DFT results

Q: What does DFT (r2SCAN) give for an As dangling bond (backed by one Al, one Ga and one In) with Se in place of the As near the interface of Al2O3 on As-terminated In0.5Ga0.5As(001) (interface 2: In₀.₅Ga₀.₅As(001)/Al₂O₃, lower In₀.₅Ga₀.₅As face, As termination, 0.8 Å into In₀.₅Ga₀.₅As) (remark: one site in one model; the defect moves or rebonds away from this site; not checked against measurements)?
A: The passivation reaction energy (negative if exothermic) exchanging atoms with trigonal Se and grey As (Fermi level at mid-gap of In0.5Ga0.5As) is -1.06 eV.